Relaxed structures from a DFT study of interstitial O near the interface of SiO2 on 4H-SiC(11-20)

They can include metastable forms and reference structures, such as a clean host or a free molecule. Learned potentials proposed many of the starting structures, and made any amorphous part.

A periodic cell (C80H4O58Si106), relaxed in r2SCAN:
248
Lattice="10.6618 0 0 0 10.0772 0 0.455 0.5969 26.1351" pbc="T T T"
C 8.096 2.114 0.51
Si 2.799 0.156 0.613
C 2.817 2.079 0.578
C 6.413 9.52 0.606
Si 8.113 0.212 0.703
Si 4.566 5.188 0.714
C 4.547 7.077 0.658
C 10.045 7.222 0.733
Si 6.338 7.624 0.656
C 1.081 9.512 0.741
Si 1.013 2.635 0.753
Si 6.323 2.725 0.759
C 0.928 4.532 0.764
C 6.331 4.596 0.807
Si 9.915 5.353 0.773
Si 1.171 7.669 0.883
Si 9.014 2.73 2.123
Si 0.121 0.17 2.206
Si 5.441 0.151 2.154
C 5.454 2.039 2.248
C 0.113 2.055 2.241
Si 3.69 2.669 2.178
C 3.679 4.552 2.234
C 7.264 7.109 2.216
Si 3.714 7.712 2.248
Si 9.041 7.772 2.227
C 3.669 9.617 2.188
C 9.007 9.659 2.218
C 9.02 4.621 2.256
Si 1.906 5.163 2.276
Si 7.242 5.224 2.3
C 1.979 7.031 2.367
Si 2.795 0.165 3.741
Si 8.117 0.195 3.747
C 2.788 2.06 3.735
C 8.121 2.089 3.705
C 1.023 9.602 3.741
C 6.348 9.616 3.717
Si 1.003 2.683 3.77
Si 6.343 2.684 3.773
C 1.011 4.564 3.802
C 6.341 4.574 3.806
Si 4.57 5.201 3.778
Si 9.904 5.214 3.795
C 4.605 7.099 3.776
C 9.91 7.115 3.776
Si 1.033 7.715 3.821
Si 6.373 7.733 3.761
Si 0.108 0.176 5.258
Si 5.463 0.167 5.282
C 0.095 2.032 5.262
C 5.464 2.062 5.313
Si 3.683 2.685 5.288
Si 9.007 2.698 5.271
C 3.683 4.578 5.318
C 9.009 4.584 5.32
Si 1.896 5.181 5.345
Si 7.237 5.212 5.329
C 7.248 7.106 5.307
Si 3.69 7.719 5.314
Si 9.021 7.732 5.312
C 3.687 9.608 5.288
C 9 9.62 5.285
C 1.91 7.103 5.363
Si 2.803 0.176 6.825
Si 8.135 0.174 6.833
C 2.804 2.051 6.826
C 8.135 2.072 6.831
Si 0.987 2.573 6.803
Si 6.36 2.697 6.848
C 0.98 4.389 6.791
Si 9.928 5.193 6.849
C 9.93 7.116 6.846
Si 6.365 7.729 6.845
C 6.357 9.619 6.83
C 0.993 9.707 6.799
C 6.352 4.585 6.866
Si 4.569 5.206 6.86
C 4.578 7.107 6.86
Si 1.022 7.838 6.854
O 1.592 6.307 7.963
Si 5.497 0.195 8.381
C 5.497 2.071 8.396
C 10.785 2.056 8.41
Si 3.716 2.637 8.376
Si 9.02 2.697 8.384
C 3.712 4.519 8.398
C 9.032 4.588 8.392
Si 1.889 4.793 8.365
Si 7.254 5.216 8.396
C 7.262 7.109 8.384
Si 9.043 7.729 8.383
Si 3.773 7.832 8.398
C 9.018 9.618 8.382
C 3.724 9.691 8.386
Si 10.786 10.261 8.39
C 1.954 7.58 8.457
C 2.8 2.065 9.918
C 8.133 2.074 9.932
Si 6.36 2.7 9.946
C 6.367 4.587 9.939
Si 4.585 5.207 9.93
Si 9.938 5.213 9.92
C 4.61 7.106 9.91
C 9.952 7.116 9.926
Si 6.386 7.733 9.924
C 6.36 9.624 9.927
Si 2.806 10.267 9.937
Si 8.136 10.253 9.927
Si 1.003 2.638 9.987
C 1.03 4.51 9.975
Si 1.02 7.854 10.016
C 1.004 9.71 9.978
Si 3.678 2.692 11.447
Si 3.714 7.719 11.441
C 5.454 2.077 11.489
Si 9.005 2.708 11.477
C 3.706 4.575 11.472
C 9.045 4.595 11.46
Si 1.938 5.212 11.48
Si 7.266 5.219 11.47
C 1.934 7.114 11.48
C 7.294 7.114 11.454
Si 9.064 7.742 11.47
C 3.687 9.609 11.469
C 9.013 9.63 11.47
Si 5.454 10.26 11.465
Si 10.776 10.29 11.518
C 10.765 2.09 11.557
C 2.742 2.046 12.927
C 4.658 7.047 12.915
C 8.088 2.058 13.007
C 6.387 4.581 13.028
Si 4.606 5.17 13.017
Si 9.958 5.242 12.981
C 9.962 7.124 13.019
Si 6.394 7.749 12.966
Si 1.082 7.75 13.039
C 1.006 9.628 13.036
C 6.312 9.639 13.002
Si 2.772 10.242 13.006
Si 8.089 10.237 13.003
Si 1.025 2.741 13.089
Si 6.337 2.698 13.051
C 1.09 4.636 13.061
Si 3.865 7.689 14.415
Si 3.574 2.603 14.454
Si 8.979 2.742 14.455
C 9.044 4.621 14.49
Si 7.293 5.31 14.508
C 7.269 7.17 14.514
Si 9.027 7.712 14.544
C 3.728 9.531 14.498
C 8.995 9.569 14.486
Si 10.705 10.227 14.539
C 5.361 2.048 14.579
C 10.726 2.047 14.611
C 3.732 4.508 14.602
Si 1.999 5.336 14.615
C 2.083 7.215 14.555
Si 5.456 10.23 14.597
H 8.5 9.944 15.389
H 2.872 2.091 15.646
O 0.965 5.058 15.841
O 4.766 7.269 15.751
O 3.065 9.489 15.825
O 5.473 2.702 15.895
O 6.442 5.014 15.872
Si 10.02 5.32 15.931
O 9.709 6.932 15.868
O 0.565 9.473 15.892
O 6.207 9.473 15.852
O 0.333 2.436 16.022
O 8.444 2.352 15.974
Si 4.993 4.295 16.005
Si 6.303 7.825 15.987
Si 1.791 8.415 15.982
Si 9.672 2.812 16.962
O 9.598 4.434 17.235
O 4.359 4.626 17.44
O 6.947 7.484 17.44
O 1.666 7.603 17.362
O 9.651 2.064 18.357
Si 7.172 8.12 18.928
Si 4.558 4.271 18.996
Si 1.738 7.784 18.962
O 8.616 8.871 18.979
O 3.319 8.018 19.228
O 5.864 9.055 19.156
O 4.004 2.8 19.278
O 6.126 4.306 19.36
O 0.641 8.913 19.366
O 3.705 10.419 19.617
O 1.404 6.461 19.842
Si 9.307 2.103 19.932
O 3.755 5.305 19.916
Si 4.412 9.017 19.862
Si 9.842 9.202 20.01
Si 3.298 1.736 20.238
O 1.708 1.994 20.238
O 7.755 2.428 20.188
O 7.203 7.075 20.154
O 9.699 0.654 20.479
O 10.165 3.205 20.738
Si 6.871 3.685 20.66
Si 2.469 5.695 20.807
Si 0.99 2.972 21.306
O 7.742 4.853 21.337
O 1.747 4.393 21.413
O 9.725 8.385 21.389
O 4.602 8.645 21.422
Si 7.178 6.338 21.595
O 3.712 1.773 21.797
O 5.788 3.252 21.755
O 3.019 6.61 22.03
O 5.657 6.347 22.165
Si 4.414 7.361 22.39
Si 4.992 2.201 22.666
O 8.111 6.988 22.744
O 1.011 2.286 22.783
Si 8.987 8.342 22.819
O 5.902 0.919 22.973
O 7.99 9.57 23.125
Si 7.192 0.657 23.913
O 8.077 2.022 23.916
O 4.42 7.884 23.914
O 4.528 2.887 24.039
O 10.039 3.769 24.039
O 10.134 8.27 23.964
Si 0.856 3.125 24.155
O 2.221 4.015 24.333
O 7.587 4.557 24.427
Si 8.641 3.3 24.736
Si 3.634 3.663 25.119
Si 3.962 8.347 25.38
Si 10.302 8.975 25.401
O 6.473 10.469 25.371
O 4.314 5.092 25.526
Si 7.762 5.792 25.497
O 7.443 7.417 25.46
O 0.971 9.948 25.513
O 3.872 9.986 25.476
O 9.149 10.112 25.518
O 0.756 2.443 25.624
H 6.007 2.882 25.731
O 9.373 5.65 25.67
O 2.473 7.738 25.701
H 1.907 5.527 26.028

A periodic cell (C80H4O58Si106), relaxed in r2SCAN:
248
Lattice="10.6618 0 0 0 10.0772 0 0.455 0.5969 26.1351" pbc="T T T"
C 2.795 2.111 0.542
C 8.075 2.139 0.499
Si 2.776 0.187 0.561
C 4.529 7.108 0.633
Si 6.321 7.65 0.647
C 6.394 9.543 0.601
Si 8.09 0.238 0.693
Si 0.991 2.665 0.739
Si 6.304 2.752 0.746
Si 4.547 5.219 0.687
C 10.024 7.25 0.726
C 1.056 9.545 0.718
C 0.908 4.561 0.755
C 6.312 4.624 0.793
Si 9.895 5.38 0.765
Si 1.15 7.7 0.863
Si 5.419 0.178 2.14
Si 3.67 2.703 2.136
Si 8.989 2.757 2.114
C 3.648 9.644 2.122
Si 0.089 0.202 2.184
C 0.087 2.086 2.229
C 5.432 2.066 2.235
C 3.662 4.587 2.208
C 9.001 4.648 2.249
C 7.243 7.135 2.21
Si 3.696 7.742 2.22
Si 9.019 7.798 2.219
C 8.979 9.686 2.21
Si 1.887 5.193 2.264
Si 7.223 5.25 2.29
C 1.958 7.065 2.348
Si 2.77 0.197 3.644
Si 8.081 0.221 3.738
C 2.765 2.093 3.676
C 8.097 2.114 3.699
Si 4.56 5.245 3.749
C 0.989 9.642 3.72
C 6.317 9.645 3.719
Si 0.979 2.709 3.76
Si 6.318 2.707 3.767
C 0.993 4.59 3.796
C 6.324 4.598 3.796
Si 9.883 5.238 3.791
C 4.588 7.138 3.751
C 9.889 7.141 3.77
Si 1.009 7.75 3.799
Si 6.354 7.761 3.756
Si 3.658 2.765 5.213
C 3.644 9.638 5.178
Si 5.422 0.199 5.292
Si 10.713 0.191 5.253
C 5.429 2.09 5.309
C 10.739 2.085 5.285
Si 8.977 2.716 5.273
C 3.677 4.635 5.277
C 8.993 4.604 5.32
Si 1.891 5.236 5.317
Si 7.216 5.223 5.328
C 1.899 7.126 5.323
C 7.226 7.12 5.305
Si 3.671 7.748 5.291
Si 8.996 7.75 5.308
C 8.956 9.64 5.276
Si 2.59 0.348 6.472
C 2.699 2.209 6.672
Si 8.116 0.181 6.848
C 8.116 2.075 6.834
Si 0.958 2.759 6.814
Si 4.564 5.204 6.846
C 4.567 7.115 6.839
C 9.899 7.131 6.846
C 0.955 9.633 6.776
Si 6.331 2.682 6.865
C 0.989 4.627 6.855
C 6.341 4.578 6.868
Si 9.885 5.24 6.856
Si 1.024 7.741 6.851
Si 6.347 7.733 6.853
C 6.326 9.62 6.856
O 3.425 0.295 7.821
Si 3.657 2.586 8.326
C 5.474 2.023 8.418
C 10.806 2.078 8.39
Si 9.02 2.688 8.388
C 3.689 4.531 8.383
C 9.023 4.578 8.394
Si 1.918 5.195 8.397
Si 7.245 5.2 8.404
C 1.927 7.105 8.392
C 7.254 7.1 8.39
Si 3.73 7.644 8.437
Si 9.033 7.734 8.397
C 9.039 9.624 8.39
Si 0.163 10.264 8.38
Si 5.597 10.202 8.511
C 3.912 9.457 8.771
C 2.814 2.006 9.927
C 8.15 2.05 9.94
C 6.382 4.548 9.95
C 1.049 4.559 9.947
Si 4.6 5.148 9.941
Si 9.933 5.194 9.93
C 9.941 7.092 9.929
Si 1.055 7.715 9.942
C 1.057 9.607 9.939
Si 1.042 2.667 9.955
Si 6.364 2.663 9.958
C 4.629 7.038 9.956
Si 6.406 7.695 9.958
C 6.466 9.582 10.024
Si 8.201 10.232 9.97
Si 2.846 10.19 10.112
C 5.476 2.037 11.513
C 10.807 2.06 11.527
Si 3.695 2.646 11.459
Si 9.036 2.671 11.479
C 3.718 4.526 11.485
C 9.064 4.557 11.471
Si 1.954 5.184 11.49
Si 7.284 5.177 11.486
C 1.956 7.081 11.477
C 7.318 7.071 11.479
Si 3.74 7.672 11.487
Si 9.088 7.712 11.486
C 9.073 9.599 11.499
Si 5.497 10.221 11.53
Si 10.833 10.238 11.505
C 3.731 9.559 11.617
C 4.685 6.998 12.95
C 2.769 2.003 12.952
C 8.12 2.02 13.014
C 6.41 4.538 13.043
Si 4.628 5.123 13.031
Si 9.982 5.206 12.989
C 9.989 7.087 13.028
Si 1.108 7.718 13.04
Si 6.421 7.707 12.994
C 1.04 9.594 13.047
Si 8.132 10.2 13.029
Si 1.053 2.7 13.085
Si 6.364 2.657 13.071
C 1.112 4.596 13.066
C 6.356 9.6 13.056
Si 2.804 10.203 13.106
Si 3.893 7.648 14.45
Si 3.602 2.564 14.474
Si 9.007 2.706 14.459
C 9.071 4.583 14.499
Si 7.321 5.267 14.521
C 7.302 7.126 14.534
C 9.031 9.527 14.511
Si 10.735 10.192 14.544
C 5.393 2.008 14.608
C 10.749 2.01 14.609
C 3.755 4.466 14.613
Si 2.024 5.295 14.621
C 2.107 7.177 14.565
Si 9.059 7.672 14.557
C 3.755 9.492 14.588
Si 5.493 10.188 14.648
H 8.537 9.9 15.416
H 2.899 2.046 15.665
O 0.994 5.015 15.848
O 4.802 7.209 15.774
O 5.487 2.668 15.923
O 6.471 4.968 15.884
Si 10.05 5.281 15.94
O 9.743 6.893 15.879
O 3.132 9.39 15.931
O 6.246 9.421 15.897
O 0.627 9.459 15.892
O 8.468 2.314 15.976
O 0.358 2.399 16.022
Si 5.014 4.265 16.015
Si 6.335 7.771 16.01
Si 1.815 8.363 16.009
Si 9.697 2.772 16.962
O 9.626 4.393 17.243
O 4.366 4.618 17.438
O 1.626 7.547 17.38
O 6.977 7.418 17.461
O 9.671 2.021 18.357
Si 7.172 8.09 18.934
Si 4.551 4.284 18.998
Si 1.709 7.772 18.973
O 8.6 8.868 18.983
O 5.851 9.011 19.13
O 3.284 8.038 19.224
O 3.97 2.828 19.296
O 6.12 4.311 19.363
O 0.618 8.908 19.369
O 3.751 10.435 19.61
Si 4.407 9.007 19.847
Si 9.307 2.092 19.926
O 3.757 5.341 19.901
O 1.384 6.458 19.87
Si 9.822 9.198 20.016
Si 3.292 1.732 20.237
O 1.695 1.948 20.239
O 7.757 2.433 20.165
O 7.207 7.068 20.177
O 9.678 0.646 20.499
O 10.168 3.199 20.723
Si 6.87 3.681 20.653
Si 2.467 5.688 20.806
Si 0.99 2.952 21.294
O 7.738 4.841 21.349
O 1.771 4.361 21.386
O 9.7 8.373 21.391
O 4.598 8.624 21.404
Si 7.171 6.325 21.611
O 5.783 3.236 21.738
O 3.691 1.774 21.8
O 3.011 6.593 22.039
O 5.648 6.331 22.174
Si 4.407 7.351 22.382
Si 4.975 2.205 22.659
O 0.993 2.287 22.781
O 8.094 6.984 22.764
Si 8.963 8.344 22.82
O 5.875 0.92 22.976
O 7.967 9.575 23.122
Si 7.17 0.666 23.909
O 8.048 2.036 23.909
O 4.409 7.893 23.899
O 4.512 2.92 24.018
O 10.012 3.784 24.017
O 10.112 8.284 23.962
Si 0.831 3.146 24.139
O 2.192 4.044 24.31
O 7.567 4.578 24.419
Si 8.617 3.317 24.722
Si 3.61 3.697 25.089
Si 3.941 8.373 25.354
Si 10.275 8.999 25.391
O 3.835 10.013 25.422
O 6.447 10.486 25.368
O 4.294 5.124 25.5
Si 7.748 5.816 25.484
O 7.434 7.443 25.455
O 0.941 9.974 25.494
O 9.123 10.136 25.508
O 0.729 2.475 25.614
H 5.986 2.907 25.72
O 9.358 5.671 25.659
O 2.452 7.765 25.683
H 1.888 5.557 26.019

A periodic cell (C80H4O58Si106), relaxed in r2SCAN:
248
Lattice="10.6618 0 0 0 10.0772 0 0.455 0.5969 26.1351" pbc="T T T"
C 8.105 2.121 0.513
Si 2.806 0.163 0.608
C 2.825 2.086 0.575
C 6.421 9.527 0.607
Si 8.122 0.218 0.704
Si 4.572 5.196 0.708
C 4.553 7.085 0.654
C 10.05 7.228 0.734
Si 6.344 7.632 0.655
C 1.088 9.52 0.747
Si 1.02 2.64 0.759
Si 6.332 2.732 0.758
C 0.933 4.536 0.769
C 6.338 4.604 0.805
Si 9.921 5.359 0.775
Si 1.176 7.675 0.881
Si 9.021 2.736 2.127
Si 0.127 0.176 2.215
Si 5.451 0.159 2.152
C 5.463 2.047 2.248
Si 3.699 2.677 2.173
C 3.686 4.562 2.229
C 7.269 7.116 2.216
Si 3.719 7.722 2.244
Si 9.046 7.777 2.227
C 3.678 9.624 2.18
C 9.016 9.665 2.22
C 0.12 2.06 2.252
C 9.027 4.627 2.258
Si 1.911 5.168 2.279
Si 7.249 5.232 2.298
C 1.983 7.038 2.365
Si 2.805 0.172 3.729
C 2.796 2.065 3.726
C 8.133 2.095 3.711
C 6.36 9.627 3.718
Si 8.132 0.202 3.751
Si 1.012 2.681 3.785
Si 6.351 2.692 3.774
C 1.016 4.564 3.809
C 6.348 4.583 3.803
Si 4.579 5.217 3.768
Si 9.909 5.218 3.798
C 4.609 7.116 3.776
C 9.913 7.119 3.778
Si 1.035 7.722 3.817
Si 6.378 7.744 3.761
C 1.032 9.611 3.754
Si 0.14 0.159 5.304
Si 5.469 0.18 5.279
C 0.125 2.048 5.312
C 5.464 2.075 5.311
Si 3.686 2.71 5.269
Si 9.018 2.695 5.283
C 3.689 4.587 5.297
C 9.015 4.585 5.322
Si 1.908 5.202 5.333
Si 7.244 5.222 5.324
C 1.919 7.098 5.343
C 7.246 7.117 5.31
Si 3.688 7.734 5.316
Si 9.022 7.738 5.313
C 3.69 9.626 5.278
C 9.022 9.626 5.291
Si 8.142 0.174 6.832
Si 2.784 0.277 6.769
C 2.784 2.14 6.8
C 8.134 2.069 6.831
Si 0.998 2.689 6.845
Si 6.365 2.71 6.845
C 0.996 4.551 6.848
Si 4.59 5.175 6.832
C 4.584 7.077 6.841
C 9.91 7.111 6.849
C 6.363 9.626 6.824
C 6.365 4.587 6.856
Si 9.899 5.213 6.858
Si 1.037 7.706 6.876
Si 6.357 7.735 6.857
C 1.045 9.611 6.858
C 3.716 10.063 8.331
Si 5.532 0.265 8.364
C 5.491 2.133 8.39
C 10.794 2.069 8.407
Si 3.673 2.695 8.392
Si 9.017 2.687 8.388
C 3.685 4.581 8.399
C 9.019 4.579 8.395
Si 1.849 5.115 8.409
Si 7.247 5.206 8.402
C 1.837 6.946 8.395
C 7.251 7.101 8.383
Si 3.662 7.276 8.427
Si 9.027 7.731 8.39
C 9.02 9.619 8.376
Si 10.8 10.254 8.395
O 3.359 8.799 8.836
Si 2.782 0.272 9.938
C 8.13 2.051 9.931
Si 9.903 5.215 9.935
C 9.916 7.111 9.93
Si 1.038 7.72 9.926
Si 6.357 7.707 9.916
C 1.021 9.635 9.929
C 6.332 9.61 9.91
Si 8.127 10.234 9.921
C 2.759 2.147 9.96
Si 0.99 2.698 9.982
Si 6.367 2.688 9.952
C 0.997 4.56 9.972
C 6.388 4.553 9.951
Si 4.612 5.12 9.986
C 4.632 6.958 9.963
Si 3.708 7.706 11.424
C 3.68 9.617 11.446
C 5.442 2.07 11.487
C 10.763 2.072 11.536
Si 3.659 2.69 11.479
Si 9 2.687 11.478
C 3.693 4.55 11.508
C 9.031 4.577 11.471
Si 1.927 5.205 11.491
Si 7.259 5.208 11.484
C 1.931 7.101 11.461
C 7.278 7.106 11.452
Si 9.048 7.735 11.47
C 9.004 9.618 11.462
Si 5.438 10.256 11.459
Si 10.78 10.253 11.479
C 2.731 2.028 12.949
C 4.646 7.044 12.915
C 8.078 2.047 13.008
C 6.375 4.572 13.037
Si 4.596 5.167 13.033
Si 9.949 5.229 12.985
C 9.953 7.112 13.013
Si 1.074 7.742 13.018
Si 6.38 7.742 12.963
C 0.999 9.617 13.017
C 6.303 9.632 12.993
Si 2.768 10.228 12.997
Si 8.081 10.227 12.996
Si 1.014 2.721 13.083
Si 6.325 2.688 13.05
C 1.079 4.62 13.066
Si 3.856 7.682 14.414
Si 3.563 2.593 14.47
Si 8.968 2.73 14.456
C 9.034 4.61 14.494
Si 7.285 5.302 14.514
C 2.073 7.206 14.543
C 7.26 7.162 14.511
Si 9.02 7.702 14.539
C 3.721 9.521 14.49
C 8.986 9.557 14.476
Si 10.696 10.215 14.522
C 5.352 2.04 14.581
C 10.713 2.035 14.603
C 3.722 4.5 14.614
Si 1.99 5.327 14.618
Si 5.447 10.222 14.591
H 8.495 9.935 15.38
H 2.873 2.088 15.671
O 0.957 5.055 15.846
O 4.756 7.264 15.752
O 3.053 9.483 15.816
O 6.199 9.466 15.847
O 5.477 2.697 15.894
O 6.434 5.013 15.88
Si 10.011 5.312 15.932
O 9.698 6.923 15.867
O 0.554 9.464 15.877
O 8.439 2.339 15.978
O 0.329 2.427 16.013
Si 4.987 4.288 16.009
Si 6.294 7.818 15.984
Si 1.78 8.407 15.97
Si 9.672 2.802 16.958
O 9.594 4.422 17.236
O 4.353 4.617 17.446
O 6.941 7.484 17.44
O 1.659 7.602 17.355
O 9.665 2.056 18.356
Si 7.166 8.123 18.925
Si 4.557 4.267 19.001
Si 1.735 7.783 18.955
O 8.612 8.872 18.978
O 3.318 8.012 19.222
O 5.859 9.06 19.151
O 4.025 2.788 19.285
O 6.125 4.321 19.366
O 0.639 8.912 19.361
O 3.687 10.412 19.625
O 1.399 6.462 19.841
Si 9.31 2.102 19.928
O 3.743 5.292 19.921
Si 4.407 9.014 19.858
Si 9.84 9.201 20.007
Si 3.301 1.736 20.242
O 1.714 2.008 20.24
O 7.758 2.437 20.174
O 7.197 7.083 20.157
O 9.695 0.652 20.481
O 10.163 3.201 20.743
Si 6.877 3.691 20.657
Si 2.461 5.697 20.809
Si 0.989 2.977 21.312
O 7.747 4.859 21.336
O 1.733 4.404 21.426
O 9.727 8.384 21.387
O 4.605 8.641 21.417
Si 7.178 6.343 21.595
O 3.717 1.775 21.801
O 5.8 3.251 21.756
O 3.017 6.613 22.029
O 5.657 6.344 22.167
Si 4.415 7.361 22.387
Si 4.999 2.204 22.666
O 8.109 6.994 22.745
O 1.014 2.287 22.788
Si 8.991 8.345 22.818
O 5.906 0.921 22.977
O 7.997 9.576 23.125
Si 7.197 0.661 23.914
O 8.082 2.027 23.92
O 4.422 7.888 23.91
O 4.536 2.894 24.038
O 10.046 3.774 24.041
O 10.137 8.275 23.965
Si 0.861 3.129 24.158
O 2.225 4.02 24.334
O 7.595 4.563 24.427
Si 8.647 3.305 24.737
Si 3.64 3.669 25.116
Si 3.967 8.354 25.375
Si 10.306 8.981 25.4
O 6.479 10.473 25.373
O 4.319 5.099 25.522
Si 7.77 5.799 25.495
O 7.451 7.424 25.46
O 0.973 9.955 25.519
O 3.874 9.993 25.469
O 9.154 10.118 25.519
O 0.76 2.451 25.631
H 6.016 2.887 25.731
O 9.38 5.656 25.671
O 2.478 7.745 25.699
H 1.915 5.53 26.034

A periodic cell (C80H4O58Si106, charge +1, net moment 1 μB), relaxed in r2SCAN:
248
Lattice="10.6618 0 0 0 10.0772 0 0.455 0.5969 26.1351" pbc="T T T"
C 8.129 2.102 0.502
Si 2.833 0.146 0.569
C 2.847 2.067 0.565
C 4.579 7.065 0.631
Si 6.371 7.61 0.633
C 6.449 9.507 0.58
Si 8.15 0.201 0.683
Si 6.355 2.712 0.744
Si 4.595 5.176 0.693
C 10.076 7.208 0.721
C 1.114 9.502 0.726
Si 1.044 2.623 0.754
C 0.957 4.518 0.765
C 6.36 4.583 0.794
Si 9.945 5.339 0.765
Si 1.201 7.655 0.867
Si 5.481 0.137 2.118
Si 9.046 2.717 2.116
C 3.708 9.602 2.127
Si 0.155 0.159 2.198
C 0.144 2.043 2.249
C 5.487 2.024 2.235
Si 3.722 2.656 2.161
C 3.708 4.538 2.219
C 7.299 7.092 2.195
Si 3.749 7.698 2.215
Si 9.074 7.758 2.211
C 9.046 9.646 2.2
C 9.051 4.607 2.253
Si 1.935 5.151 2.272
Si 7.272 5.209 2.285
C 2.011 7.022 2.354
Si 2.837 0.152 3.662
Si 8.168 0.183 3.728
C 2.819 2.043 3.718
C 8.16 2.076 3.707
C 4.641 7.074 3.741
Si 6.409 7.714 3.733
C 1.064 9.598 3.736
C 6.399 9.599 3.678
Si 1.038 2.669 3.78
Si 6.376 2.666 3.761
C 1.039 4.551 3.809
C 6.372 4.554 3.796
Si 4.599 5.178 3.759
Si 9.933 5.202 3.79
C 9.944 7.103 3.766
Si 1.064 7.709 3.805
Si 5.511 0.149 5.225
C 3.735 9.582 5.157
Si 0.178 0.162 5.287
C 5.486 2.042 5.298
C 0.154 2.052 5.321
Si 3.704 2.664 5.28
Si 9.041 2.687 5.279
C 3.701 4.549 5.303
C 9.04 4.572 5.324
Si 1.929 5.191 5.332
Si 7.262 5.192 5.317
C 1.942 7.09 5.343
C 7.286 7.084 5.283
Si 3.728 7.695 5.263
Si 9.055 7.724 5.296
C 9.073 9.616 5.267
C 6.466 9.592 6.741
Si 2.847 10.204 6.661
Si 8.198 0.17 6.798
C 2.813 2.023 6.829
C 8.148 2.063 6.831
Si 6.361 2.676 6.841
Si 4.588 5.163 6.842
C 4.619 7.05 6.798
Si 6.393 7.707 6.807
Si 1.038 2.677 6.864
C 1.035 4.571 6.877
C 6.368 4.559 6.86
Si 9.919 5.209 6.859
C 9.926 7.108 6.856
Si 1.045 7.728 6.866
C 1.058 9.616 6.857
C 3.909 9.465 8.001
Si 3.725 7.652 8.322
Si 5.591 10.213 8.253
Si 0.153 0.199 8.41
C 5.462 2.033 8.381
C 10.795 2.091 8.431
Si 3.648 2.605 8.432
Si 9.012 2.701 8.385
C 3.681 4.546 8.408
C 9.015 4.591 8.401
Si 1.909 5.211 8.416
Si 7.239 5.214 8.391
C 1.92 7.121 8.418
C 7.246 7.112 8.382
Si 9.025 7.747 8.385
C 9.031 9.636 8.385
O 3.407 0.283 8.955
C 8.101 2.084 9.939
Si 6.32 2.696 9.926
C 6.338 4.589 9.942
Si 4.561 5.218 9.94
Si 9.884 5.254 9.933
C 4.566 7.125 9.92
C 9.9 7.142 9.939
Si 6.346 7.744 9.912
C 6.313 9.633 9.912
Si 8.103 10.266 9.922
Si 0.942 2.778 10.002
C 0.986 4.643 9.971
Si 1.018 7.757 9.958
C 0.932 9.652 10.023
C 2.68 2.215 10.075
Si 2.57 0.357 10.298
C 5.395 2.105 11.496
Si 8.954 2.729 11.486
Si 3.627 2.776 11.521
C 3.676 4.636 11.514
C 9.001 4.614 11.478
Si 7.226 5.234 11.472
Si 1.898 5.258 11.506
C 1.899 7.145 11.498
C 7.247 7.129 11.458
Si 3.666 7.752 11.458
Si 9.018 7.763 11.477
C 8.942 9.649 11.494
Si 5.391 10.288 11.463
Si 10.692 10.293 11.542
C 10.715 2.119 11.568
C 3.622 9.643 11.599
C 4.619 7.094 12.941
C 2.7 2.081 13.004
C 8.03 2.079 13.038
Si 6.289 2.729 13.026
C 6.343 4.602 13.046
Si 4.574 5.222 13.041
Si 9.919 5.269 12.996
C 9.923 7.152 13.029
Si 1.04 7.788 13.046
Si 6.358 7.772 12.972
C 6.261 9.665 13.011
Si 8.037 10.257 13.026
Si 0.97 2.771 13.11
C 1.052 4.665 13.083
C 0.951 9.666 13.07
Si 2.722 10.277 13.123
Si 3.511 2.665 14.509
Si 8.932 2.771 14.483
C 9.011 4.647 14.507
Si 7.269 5.331 14.518
C 7.234 7.188 14.52
Si 3.84 7.716 14.454
C 8.946 9.592 14.512
C 5.325 2.064 14.643
C 10.677 2.074 14.63
C 3.703 4.551 14.634
Si 1.958 5.376 14.635
C 2.05 7.261 14.569
Si 8.992 7.735 14.557
C 3.676 9.578 14.605
Si 5.448 10.234 14.627
Si 10.653 10.255 14.57
H 8.45 9.96 15.418
H 2.874 2.151 15.738
O 4.744 7.277 15.776
O 5.489 2.731 15.881
O 6.424 5.023 15.887
O 0.932 5.097 15.86
O 9.675 6.96 15.879
O 0.547 9.513 15.914
O 3.059 9.486 15.921
O 6.191 9.477 15.876
O 8.408 2.381 16.003
O 0.296 2.475 16.028
Si 4.96 4.352 16.029
Si 9.984 5.349 15.955
Si 6.287 7.827 16.011
Si 1.749 8.432 16.027
Si 9.643 2.839 16.99
O 9.565 4.461 17.255
O 6.948 7.474 17.445
O 1.619 7.588 17.377
O 4.33 4.62 17.464
O 9.656 2.077 18.372
Si 7.175 8.117 18.937
Si 4.546 4.252 19.024
Si 1.732 7.771 18.982
O 8.62 8.864 18.971
O 5.86 9.048 19.141
O 3.321 7.994 19.203
O 4.009 2.77 19.271
O 6.12 4.299 19.355
O 0.648 8.913 19.374
O 3.682 10.394 19.608
Si 4.406 8.998 19.849
Si 9.302 2.092 19.95
O 3.736 5.277 19.938
O 1.397 6.452 19.863
Si 9.843 9.19 20.012
Si 3.295 1.714 20.238
O 1.708 1.991 20.239
O 7.748 2.417 20.18
O 7.208 7.072 20.156
O 9.691 0.639 20.482
Si 6.87 3.677 20.656
O 10.158 3.183 20.768
Si 2.454 5.678 20.831
Si 0.989 2.952 21.323
O 7.751 4.841 21.322
O 1.73 4.381 21.437
O 9.731 8.357 21.379
O 4.603 8.619 21.404
Si 7.186 6.324 21.593
O 5.783 3.248 21.746
O 3.723 1.747 21.791
O 3.018 6.597 22.043
O 5.661 6.321 22.148
Si 4.423 7.339 22.378
Si 5.005 2.182 22.656
O 8.117 6.97 22.744
O 1.032 2.254 22.793
Si 9.002 8.319 22.814
O 5.927 0.907 22.951
O 8.014 9.556 23.111
Si 7.215 0.645 23.892
O 8.102 2.008 23.905
O 4.452 7.866 23.898
O 4.547 2.861 24.034
O 10.067 3.756 24.032
O 10.155 8.247 23.953
Si 0.879 3.106 24.157
O 2.242 4 24.329
O 7.615 4.543 24.415
Si 8.668 3.286 24.723
Si 3.658 3.65 25.106
O 7.479 7.402 25.443
Si 3.989 8.336 25.355
Si 10.329 8.958 25.385
O 3.889 9.976 25.427
O 6.5 10.452 25.352
O 4.343 5.078 25.509
Si 7.794 5.778 25.481
O 0.997 9.935 25.506
O 9.184 10.101 25.499
O 0.777 2.433 25.631
H 6.041 2.863 25.718
O 9.402 5.632 25.666
O 2.502 7.724 25.687
H 1.939 5.512 26.03
